First-principles data

gas-phase ion-pair formation e⁻ + CoH(cod) → CoH⁻ + cod⁺ + e⁻, cod: 1,5-cyclooctadiene; r2SCAN-D4//ωB97X-D3(BJ) (remark: not checked against measurements; a ground state's spin is unsure); thermochemical threshold at 0 K: 9.56 eV
gas-phase ion-pair formation e⁻ + Sc(NMe2)2(OH) → Sc(NMe2)2⁺ + OH⁻ + e⁻; CCSD(T)//ωB97X-D3(BJ) (remark: not checked against measurements); thermochemical threshold at 0 K: 9.25 eV
gas-phase dissociative ionization e⁻ + NbCl4(OiPr) → NbCl4 + OiPr⁺ (rearranged) + 2 e⁻; B2GP-PLYP-D3(BJ)//ωB97X-D3(BJ) (remark: not checked against measurements); thermochemical threshold at 0 K: 9.26 eV
gas-phase dissociative electron attachment e⁻ + Hf(NMe2)3(OAc) → Hf(NMe2)2(OAc) + NMe2⁻; PBE0-D3(BJ)//ωB97X-D3(BJ) (remark: not checked against measurements); thermochemical threshold at 0 K: 3.62 eV
gas-phase dissociative electron attachment e⁻ + Zr(tBu)(OMe)3 → Zr(tBu)(OMe)2 + OCH3⁻; r2SCAN-D4//ωB97X-D3(BJ) (remark: not checked against measurements); thermochemical threshold at 0 K: 3.40 eV
the gas-phase dissociative ionization e⁻ + PMe2(SMe) → PMe2 + SMe⁺ (rearranged) + 2 e⁻; ωB97M-V//ωB97X-D3(BJ) (remark: not checked against measurements); thermochemical threshold at 0 K: 10.73 eV
gas-phase ion-pair formation e⁻ + GeCl(NMe2)2 → GeCl(NMe2)⁻ + NMe2⁺ (rearranged) + e⁻; ωB97M-V//ωB97X-D3(BJ) (remark: not checked against measurements); thermochemical threshold at 0 K: 6.07 eV
the gas-phase dissociative electron attachment e⁻ + Se(OH)(OtBu) → Se(OH) + OtBu⁻; ωB97M-V//ωB97X-D3(BJ) (remark: not checked against measurements); thermochemical threshold at 0 K: 0.69 eV
gas-phase dissociative electron attachment e⁻ + Pd(OH)(dmap) → Pd(OH) + dmap⁻, dmap: 1-dimethylamino-2-propoxo; PBE0-D3(BJ)//ωB97X-D3(BJ) (remark: not checked against measurements); thermochemical threshold at 0 K: 1.31 eV
the gas-phase dissociative ionization e⁻ + Ir(acac) → Ir⁺ + acac + 2 e⁻, acac: acetylacetonato; CCSD(T)//ωB97X-D3(BJ) (remark: not checked against measurements; a large triples correction; includes a large, rough spin-orbit shift; a ground state's spin is unsure); thermochemical threshold at 0 K: 11.97 eV
gas-phase dissociative ionization e⁻ + SiCl3(iPr-amd) → SiCl2(iPr-amd)⁺ + Cl + 2 e⁻, iPr-amd: N,N'-diisopropylacetamidinato; PBE0-D3(BJ)//ωB97X-D3(BJ) (remark: not checked against measurements); thermochemical threshold at 0 K: 9.04 eV
gas-phase dissociative ionization e⁻ + CoCp(CO)(SMe2) → CoCp(SMe2) + CO⁺ + 2 e⁻; B2GP-PLYP-D3(BJ)//ωB97X-D3(BJ) (remark: not checked against measurements; a ground state's spin is unsure); thermochemical threshold at 0 K: 16.24 eV